First-principles data

formula; space group; functional; result
LiSr₂BiSe; P4/nmm, no. 129; r2SCAN meta-GGA; incompressibility 36 GPa
Mg₃C₄H₄Cl₆; P1̄, no. 2; HSE06 hybrid DFT; computed band-gap energy 3.26 eV